Calculations on ScFeAu4 (P4/mmm) with DFT-PBEsol yield a volume of 16.7 Å³/atom.